Within r2SCAN+rVV10, a freestanding HfO₂ membrane with (101) faces and 8 cation layers, derived from the polar oIII polymorph (Pca2_1) (polar axis: c, adsorbed HCl: 3 per face, cell area: 36 Å²) (remark: not checked against measurements; it may have no barrier to the lower form; only metastable) is found to have a polar displacement at the film center normalized to the bulk value (along the bulk polar direction) of 41 %, a magnitude of the lateral cation–anion polar displacement at the film's mid-thickness of 0.120 angstrom and a cation off-centering with respect to the anion sublattice in the middle of the film, toward the positive face of 0.051 angstrom.